formula  case  functional  remark  result
an extra Al atom in amorphous Ru72B28  relaxed from the largest voids, mean over sites  r2SCAN  not checked against measurements; a learned potential made the glass; other atoms move most in some hops  solution energy at the easiest hop's saddle (against bulk Al) 1.62 eV
Au atom inserted into amorphous Ni50Zr50  atom relaxed after insertion at the largest voids, unweighted mean over sites  r2SCAN  not checked against measurements; a learned potential made the glass; other atoms move most in some hops  solution energy at the easiest hop's saddle (against bulk Au) 0.56 eV
Al atom inserted into amorphous Ru80P20  atom relaxed after insertion at the largest voids, unweighted mean over sites  RPBE on r²SCAN geometries  not checked against measurements; a learned potential made the glass; other atoms move most in some hops  solution energy at the easiest hop's saddle (against bulk Al) 0.54 eV
In atom inserted into amorphous Ru50Ta50  atom relaxed after insertion at the largest voids, unweighted mean over sites  RPBE on r²SCAN geometries  not checked against measurements; a learned potential made the glass; some hops don't start from their lowest state  solution energy at the easiest hop's saddle (against bulk In) 2.66 eV
an extra Al atom in amorphous Cu50Zr50  relaxed from the largest voids, mean over sites  r2SCAN  not checked against measurements; a learned potential made the glass; other atoms move most in some hops  solution energy at the easiest hop's saddle (against bulk Al) 0.44 eV
Nb atom inserted into amorphous Ru50Ta50  atom relaxed after insertion at the largest voids, unweighted mean over sites  PBEsol on r²SCAN geometries  not checked against measurements; a learned potential made the glass; other atoms move most in some hops  solution energy at the easiest hop's saddle (against bulk Nb) 2.12 eV
Si atom inserted into amorphous Cu50Ta50  atom relaxed after insertion at the largest voids, unweighted mean over sites  PBEsol on r²SCAN geometries  not checked against measurements; a learned potential made the glass; other atoms move most in some hops  solution energy at the easiest hop's saddle (against bulk Si) 0.02 eV
Rh atom inserted into amorphous Cu50Zr50  atom relaxed after insertion at the largest voids, unweighted mean over sites  RPBE on r²SCAN geometries  not checked against measurements; a learned potential made the glass; other atoms move most in some hops  solution energy at the easiest hop's saddle (against bulk Rh) -0.38 eV
an extra Au atom in amorphous Pd78Cu6Si16  relaxed from the largest voids, mean over sites  RPBE on r²SCAN geometries  not checked against measurements; a learned potential made the glass; other atoms move most in some hops; some hops end in hardly any well  solution energy at the easiest hop's saddle (against bulk Au) 1.20 eV
Rh atom inserted into amorphous Ru50Ta50  atom relaxed after insertion at the largest voids, unweighted mean over sites  RPBE on r²SCAN geometries  not checked against measurements; a learned potential made the glass; other atoms move most in some hops  solution energy at the easiest hop's saddle (against bulk Rh) 0.77 eV